r2SCANh gives tetragonal Ti4HgCa3O12 [P42212] (remark: without LO-TO splitting) a maximum zone-center phonon frequency (no LO-TO splitting) of 837 1/cm.
DFT (r2SCAN) gives cubic BeZn3Se4 [P-43m] a Debye sound velocity of 2.89 km/s, a longitudinal sound velocity along the fastest direction of 5.06 km/s, a minimum acoustic velocity v_min over all propagation directions of 2.11 km/s, a polycrystalline specific acoustic impedance ρv_L of 24.2 MRayl and an amorphous limit of the lattice thermal conductivity at 300 K from the Cahill model of 0.67 W/(m·K).
r2SCANh gives rhombohedral PtFeO2 [R-3m] (remark: the magnetic order is undecided) a highest magnetic moment on any atom of 3.93 μB, a magnetic polarization J of 0.00 T and an energy gain of the FM state over the most stable alternative spin configuration of -18 meV per magnetic atom.
r2SCAN, from the Fermi surface gives Hf2CS MAX phase [P63/mmc] an average Drude plasma frequency of 3.44 eV.
r2SCAN+U predicts that monoclinic Ta2FeSrBa4O12 [Cm] (remark: the magnetic order is undecided) has a highest magnetic moment on any atom of 3.10 μB, a magnetic polarization J of 0.15 T and an energy gain of the FM state over the most stable alternative spin configuration of 0.0 meV per magnetic atom.
derived from AMSET without the carriers' screening of phonons (r2SCAN's bands fitted to HSE06's, with spin-orbit coupling), and from the phonons' Boltzmann equation (r2SCAN+rVV10) predicts that TlSe-type thallium indium disulfide (temperature: 600, bands: hse06, carriers: holes, doping: 19) has a dimensionless figure of merit at 600 K, optimized over hole concentration, with the phonon thermal conductivity scaled from 300 K of 0.28.
r2SCAN+U predicts that Cu3BO3 [R-3c] (temperature: 300) has a κL along c at 300 K (r2SCAN+U, phonon BTE) of 1.31 W/(m·K).
hybrid DFT (HSE06) gives monoclinic SbTe2 [P21/c] a calculated minimum direct energy gap of 0.66 eV.
rev-vdW-DF2 gives rhombohedral PoCO3 [R3m] a calculated E_gap of 0.42 eV.
r2SCAN+rVV10 predicts that rhombohedral Bi2MnTe4 (manganese bismuth telluride) [R-3m] has a shear elastic modulus of 19 GPa and a Young's modulus of 47 GPa.
r2SCAN+U gives monoclinic V3TlO8 [P21/m] a shear elastic modulus of 15 GPa and a Young's modulus of 39 GPa.
DFT (r2SCAN) gives rhombohedral V2ZrCrO6 [R3] a fraction of the positive contribution to thermal expansion canceled by modes with negative Grüneisen parameters at 300 K (r2SCAN) of 4 % and a mean linear thermal expansion coefficient at 300 K within the full quasi-harmonic approximation (r2SCAN) of 5.2 ×10⁻⁶ K⁻¹.
DFT (r2SCAN) gives hexagonal Zn2Ac [P63/mmc] a volume per atom of 25.4 Å^3/atom.
r2SCAN with the gap of HSE06, with independent particles predicts that orthorhombic NbTaLa2O2N4 [Pmn21] has a n_max at 633 nm of 3.34.
hybrid DFT (HSE06) gives orthorhombic SnGeSi2 [Pna21] a calculated minimum direct energy gap of 0.91 eV.
DFT (r2SCAN) predicts that tetragonal Zn2Cu3Ni [P4/mmm] has a shear elastic modulus of 55 GPa and a Young's modulus of 148 GPa.